Calculated properties

HfZr3O8 [#38], neutral O vacancy (site 4 of 6), periodic cell with 24 atoms; r²SCAN; calculated largest spacing between adjacent energy levels near the Fermi level 3.093 eV; calculated HOMO-LUMO energy gap ΔE_HL 1.325 eV